First-principles data

crystal  space group  case  method  remark  result
Cd6TeS3Se2  Cm  -0.5% biaxial strain in the (001) plane  MACE-MPA-0 (machine-learned potential)  -  atomic volume 29.0 Å3/atom
Eu2RuRhGe2  #26  -  PBE+U  -  ΔEf -0.50 eV/atom
ordered W0.5Mo0.5S2  -  2D form, uniaxial strain of +2% parallel to the shortest primitive vector, no Poisson relaxation  PBEsol  -  theoretical direct band gap 1.715 eV
HfGeTe4  #36  -  rev-vdW-DF2  -  theoretical direct band gap 0.506 eV
B20 CoSi  #198  -  AM05  -  atomic volume 10.5 Å3/atom
Li12Au4SO11  #38  uniaxially strained by +1.5% along [010]  PBE0@PBE  doubtful: the step to a band edge, which was taken from another method's bands, may not hold here  theoretical E_gap 3.47 eV
AgNiZn  #189  -  r2SCAN  -  mean density of states in a window of roughly ±0.2 eV centred on EF 0.408 states/eV per atom
ZrSiC2  #156  external pressure of 9 GPa  PBEsol  -  unit-cell edge length a 3.239 Å; lattice parameter c 38.58 Å; mass per unit volume 4.754 g cm⁻³; mean nearest-neighbor separation 1.956 Å; minimum first-shell distance around Si 1.825 Å; distance from silicon to the furthest atom in its first coordination sphere 1.955 Å